Simulation summary

* hexagonal cesium cerium telluride CsCeTe2 in P6_3/mmc, No. 194: r2SCAN+rVV10 shifted to the HSE06 gap long-wavelength index of refraction 2.27, optical permittivity ε_opt 5.17, index of refraction n for 589 nm light 2.42, zero-frequency electronic birefringence Δn(0) 0.092, birefringence at 589 nm 0.133, absorption threshold for vertical transitions at α = 1 μm⁻¹ 3.38 eV
* hexagonal C2 Hf3 S1 in P6_3/mmc, No. 194: r²SCAN N(EF) 0.15 per eV per atom
* orthorhombic cesium indium arsenide Cs3InAs2 in Ibam, No. 72: r2SCAN+rVV10 size of the As NMR quadrupolar coupling CQ 123 MHz, highest As NQR frequency 61.8 MHz
* rhombohedral K2 O12 Ta1 Te3 in R-3m, No. 166: r²SCAN average K Bader charge 0.93 e, average Ta Bader charge 3.04 e, average Te Bader charge 3.33 e, average O Bader charge -1.24 e
* Sr3In2Sn in Cmmm: r²SCAN CIE L* 79, a* coordinate in CIELAB color space 10, b* coordinate in CIELAB colour space -1, colour coordinate C* (CIELAB) 10
* trigonal intermetallic Y2RuZn6 in P-3m1, No. 164: r²SCAN ωp 3.46 eV, Fermi velocity vF (rms) 3.77 ×10⁵ m/s, bulk resistivity × electron mean free path 17.2 ×10⁻¹⁶ Ω m², min. plasma freq. 3.41 eV, largest principal plasma frequency 3.57 eV, ρλ product along the best axis 15.9 ×10⁻¹⁶ Ω m²
* cubic intermetallic NbFe4Ga in F-43m, No. 216: r²SCAN Im ε_inter at ħω = 0.5 eV 72, Im ε_inter at ħω = 0.75 eV 60, Im ε_inter at ħω = 1 eV 39, Im ε_inter at ħω = 1.25 eV 38, Im ε_inter at ħω = 1.5 eV 36, Im ε_inter at ħω = 2 eV 22
* SrCaFe(PO4)2 in P-1: HSE max abs(m) in Fe atomic spheres 3.39 μB
* orthorhombic intermetallic La2Mg4RhPt in Amm2, No. 38: r²SCAN volume 23.2 Å³ per atom
* orthorhombic intermetallic LaPd2Au in Pmma, No. 51: r²SCAN average La Bader charge 1.63 e, average Pd Bader charge -0.41 e, average Au Bader charge -0.80 e
* MnSb4Se7 in C2/m: HSE calculated direct band gap 0.74 eV, calculated SOC-corrected band gap 0.61 eV
* NaCuInCl6 in C2: r2SCAN+rVV10 hole eff. mass (3° from [10−1]) 1.4 m0
* Ta4Nb3Ni6 in R-3m: r²SCAN ratio of absorption cross-section to particle volume for a small sphere suspended in water at wavelengths of 400 to 700 nm 12 μm²/μm³, ratio of absorption cross-section to particle volume for a small sphere suspended in water at wavelengths of 700 to 1350 nm 3.7 μm²/μm³
* orthorhombic intermetallic Ba2PtZn3 in Fmmm, No. 69: r²SCAN (remark: metallic, and in good metals electrons carry most of the heat) ratio of bulk modulus to shear modulus 3.37, speed of sound (longitudinal) 2.88 km/s, shear-wave speed cs 1.33 km/s, mean sound speed 1.49 km/s, Debye temperature θD 148 K, κph,min 0.34 W/mK
* rhombohedral lead tin chloride PbSnCl6 in R-3, No. 148: r2SCAN+rVV10 shifted to the HSE06 gap absorption threshold for vertical transitions at α = 1 μm⁻¹ 3.74 eV, calculated absorption onset relative to the band gap 0.19 eV, absorption threshold for vertical transitions at α = 10 μm⁻¹ 3.76 eV, direct absorption coefficient at 589 nm 0.00 per μm, limiting efficiency of a 0.5-micrometre-thick solar cell based on the direct absorption spectrum 0.4 %
* tetragonal intermetallic LaMgPd6 in P4/mmm, No. 123: r²SCAN Im ε_inter at ħω = 3 eV 16, Im ε_inter at ħω = 5 eV 7.5